| Compound | Symmetry | Functional | Surface formation energy [J m-2] |
|---|---|---|---|
| In<sub>2</sub>BiP(001) | I-42d | r2SCAN | 0.58 |